According to HSEsol, the (110) surface of BaIr8P4 in I4/m (7.3 Å film) has a work function Φ of 5.4 eV.

At the rSCAN level, RuIrScAs2 in F222 (remark: doubtful: it includes the strain energy of another functional's geometry) shows an energy relative to the composition-weighted average of ScRu2As2 and ScIr2As2 in their I4/mmm forms of -22.68 meV per atom.